First-principles data

Task: estimate the HSE06+BSE result for α-cristobalite GeO₂ (P4₁2₁2, tetragonal) (biaxially strained by +3% in the (110) plane).
Answer: binding energy E_b of the lowest-energy direct exciton 0.933 eV and refractive index at λ = 589 nm from the Bethe–Salpeter equation 1.757
In the lab, unstrained GeO2 (amorphous) shows a refractive index of 1.6.

Q: What does HSE06+BSE give for AlSCl (P3m1, trigonal)?
A: The binding energy E_b of the lowest-energy direct exciton is 0.472 eV, the energy of the lowest optically active exciton is 4.649 eV and the refractive index at λ = 589 nm from the Bethe–Salpeter equation is 2.080.

Q: What does HSE06+BSE give for SrLi6F8 (R-3)?
A: The binding energy E_b of the lowest-energy direct exciton is 1.857 eV, the energy of the lowest optically active exciton is 7.956 eV and the refractive index at λ = 589 nm from the Bethe–Salpeter equation is 1.465.

Task: estimate the HSE06+BSE result for CuAlCOCl₄ (P-1, triclinic).
Answer: binding energy E_b of the lowest-energy direct exciton 3.172 eV and energy of the lowest optically active exciton 2.464 eV